Simulation summary

PBE0-D3(BJ) gives the gas-phase reaction SnH2Br2 → SnH2Br + Br a bond dissociation enthalpy (BDE) at 298 K of 321.0 kJ/mol and a reaction entropy ΔSr (298 K, 1 bar) of 138 J/(mol K).
ωB97M-V//PBE0-D3(BJ) gives the gas-phase reaction Rh(EtCp)(chd) → Rh(EtCp) + chd (chd: 1,3-cyclohexadiene) (remark: not checked against measurements; unsure, as CCSD(T) disagrees) a bond dissociation enthalpy (BDE) at 298 K of 312.5 kJ/mol, a reaction Gibbs free energy at 298 K and 1 bar of 247 kJ/mol, a reaction Gibbs free energy at 500 K and 1 bar of 201 kJ/mol and a reaction Gibbs free energy at 700 K and 1 bar of 156 kJ/mol.
ωB97M-V//PBE0-D3(BJ) predicts that the gas-phase reaction BCl → B + Cl (remark: not checked against measurements) has a bond dissociation enthalpy (BDE) at 298 K of 520.0 kJ/mol, a reaction Gibbs free energy at 298 K and 1 bar of 489 kJ/mol, a reaction Gibbs free energy at 500 K and 1 bar of 467 kJ/mol and a reaction Gibbs free energy at 700 K and 1 bar of 444 kJ/mol.
ωB97M-V//PBE0-D3(BJ) gives the gas-phase reaction PtI2 → PtI + I (remark: not checked against measurements; spin-orbit coupling is treated only roughly; the program warned about an electronic state) a bond dissociation enthalpy (BDE) at 298 K of 206.2 kJ/mol, a reaction Gibbs free energy at 298 K and 1 bar of 166 kJ/mol, a reaction Gibbs free energy at 500 K and 1 bar of 136 kJ/mol and a reaction Gibbs free energy at 700 K and 1 bar of 106 kJ/mol.
PBE0-D3(BJ) predicts that the gas-phase reaction WCl5(OH2) → WCl5 + H2O (remark: this method missed its lab check; spin-orbit coupling is treated only roughly) has a bond dissociation enthalpy (BDE) at 298 K of 57.1 kJ/mol and a reaction entropy ΔSr (298 K, 1 bar) of 122 J/(mol K).
r2SCAN-D4//PBE0-D3(BJ) predicts that the gas-phase reaction AlMeCl2(OH2) → AlMeCl2 + H2O (remark: this method missed its lab check) has a bond dissociation enthalpy (BDE) at 298 K of 100.9 kJ/mol.
PBE0-D3(BJ) gives the gas-phase reaction W(CO)5(PMe3) → W(CO)5 + PMe3 (remark: this method missed its lab check) a bond dissociation enthalpy (BDE) at 298 K of 228.7 kJ/mol and a reaction entropy ΔSr (298 K, 1 bar) of 160 J/(mol K).
r2SCAN-D4//PBE0-D3(BJ) predicts that the gas-phase reaction Mg(nPr)2 → Mg(nPr) + nPr (remark: not checked against measurements) has a bond dissociation enthalpy (BDE) at 298 K of 209.4 kJ/mol.
ωB97M(2)//PBE0-D3(BJ) gives the gas-phase reaction Zr(SiCl3)(NMe2)3 → Zr(NMe2)3 + SiCl3 (remark: not checked against measurements) a bond dissociation enthalpy (BDE) at 298 K of 330.8 kJ/mol.
ωB97M-V//PBE0-D3(BJ) gives the gas-phase reaction Co(triaz)2 → Co(triaz) + triaz (triaz: 1,3-diisopropyltriazenido) (remark: not checked against measurements; a ground state's spin is unsure) a bond dissociation enthalpy (BDE) at 298 K of 383.5 kJ/mol, a reaction Gibbs free energy at 298 K and 1 bar of 329 kJ/mol, a reaction Gibbs free energy at 500 K and 1 bar of 288 kJ/mol and a reaction Gibbs free energy at 700 K and 1 bar of 247 kJ/mol.
ωB97M(2)//PBE0-D3(BJ) predicts that the gas-phase reaction Fe(chd)(CO)3 → Fe(chd)(CO)2 + CO (chd: 1,3-cyclohexadiene) (remark: this method missed its lab check; a ground state's spin is unsure) has a bond dissociation enthalpy (BDE) at 298 K of 234.5 kJ/mol.
PBE0-D3(BJ) gives the gas-phase reaction Zn(acac)2(C2H4) → Zn(acac)2 + C2H4 (acac: acetylacetonato) (remark: not checked against measurements; a ligand is only loosely held) a bond dissociation enthalpy (BDE) at 298 K of 11.6 kJ/mol and a reaction entropy ΔSr (298 K, 1 bar) of 114 J/(mol K).
ωB97M(2)//PBE0-D3(BJ) predicts that the gas-phase reaction LiF → Li + F (remark: not checked against measurements) has a bond dissociation enthalpy (BDE) at 298 K of 560.5 kJ/mol.
r2SCAN-D4//PBE0-D3(BJ) gives the gas-phase reaction AlCl3(py) → AlCl3 + pyridine (py: pyridine) (remark: this method missed its lab check) a bond dissociation enthalpy (BDE) at 298 K of 171.5 kJ/mol.
ωB97M(2)//PBE0-D3(BJ) gives the gas-phase reaction HfCl3(O2CH) → HfCl3 + O2CH (remark: not checked against measurements) a bond dissociation enthalpy (BDE) at 298 K of 543.3 kJ/mol.
r2SCAN-D4//PBE0-D3(BJ) predicts that the gas-phase reaction RuF → Ru + F (remark: not checked against measurements; spin-orbit coupling is treated only roughly) has a bond dissociation enthalpy (BDE) at 298 K of 411.4 kJ/mol.
ωB97M(2)//PBE0-D3(BJ) gives the gas-phase reaction MoO(NEt2)4 → MoO(NEt2)3 + NEt2 (remark: not checked against measurements) a bond dissociation enthalpy (BDE) at 298 K of 172.4 kJ/mol.
ωB97M-V//PBE0-D3(BJ) predicts that the gas-phase reaction Ge(CH2Ph)Cl3 → GeCl3 + CH2Ph has a bond dissociation enthalpy (BDE) at 298 K of 275.2 kJ/mol, a reaction Gibbs free energy at 298 K and 1 bar of 220 kJ/mol, a reaction Gibbs free energy at 500 K and 1 bar of 179 kJ/mol and a reaction Gibbs free energy at 700 K and 1 bar of 138 kJ/mol.
PBE0-D3(BJ) predicts that the gas-phase reaction SiCl(OMe)3 → SiCl(OMe)2 + OMe (remark: not checked against measurements) has a bond dissociation enthalpy (BDE) at 298 K of 478.9 kJ/mol and a reaction entropy ΔSr (298 K, 1 bar) of 186 J/(mol K).
r2SCAN-D4//PBE0-D3(BJ) gives the gas-phase reaction NiCl2 → NiCl + Cl a bond dissociation enthalpy (BDE) at 298 K of 411.4 kJ/mol.
ωB97M-V//PBE0-D3(BJ) predicts that the gas-phase reaction In(acac) → In + acac (acac: acetylacetonato) (remark: not checked against measurements; spin-orbit coupling is treated only roughly) has a bond dissociation enthalpy (BDE) at 298 K of 372.4 kJ/mol, a reaction Gibbs free energy at 298 K and 1 bar of 330 kJ/mol, a reaction Gibbs free energy at 500 K and 1 bar of 301 kJ/mol and a reaction Gibbs free energy at 700 K and 1 bar of 273 kJ/mol.
ωB97M-V//PBE0-D3(BJ) predicts that the gas-phase reaction Zr(NMe2)4(C2H4) → Zr(NMe2)4 + C2H4 (remark: not checked against measurements; a ligand is only loosely held) has a bond dissociation enthalpy (BDE) at 298 K of 12.9 kJ/mol, a reaction Gibbs free energy at 298 K and 1 bar of -24 kJ/mol, a reaction Gibbs free energy at 500 K and 1 bar of -52 kJ/mol and a reaction Gibbs free energy at 700 K and 1 bar of -80 kJ/mol.
r2SCAN-D4//PBE0-D3(BJ) gives the gas-phase reaction HfCp(NMe2)3 → Hf(NMe2)3 + Cp (remark: not checked against measurements) a bond dissociation enthalpy (BDE) at 298 K of 395.7 kJ/mol.
r2SCAN-D4//PBE0-D3(BJ) predicts that the gas-phase reaction GaH2(NiPr2) → GaH2 + NiPr2 (remark: not checked against measurements) has a bond dissociation enthalpy (BDE) at 298 K of 308.0 kJ/mol.